{"compound": "GeAsTe", "space_group": "Pnna, orthorhombic", "method": "r2SCAN+rVV10", "Ge-projected ⟨ω_ph⟩ [cm^-1]": 185, "As-projected ⟨ω_ph⟩ [cm^-1]": 160, "Te-projected ⟨ω_ph⟩ [cm^-1]": 98}
{"compound": "Ca(H2PO4)2·H2O", "space_group": "P-1, triclinic", "method": "r2SCAN+rVV10", "rms atomic displacement of calcium per Cartesian direction at 0 K [angstrom]": 0.049, "rms atomic displacement of hydrogen per Cartesian direction at 0 K [angstrom]": 0.133, "rms atomic displacement of phosphorus per Cartesian direction at 0 K [angstrom]": 0.046, "rms atomic displacement of oxygen per Cartesian direction at 0 K [angstrom]": 0.068}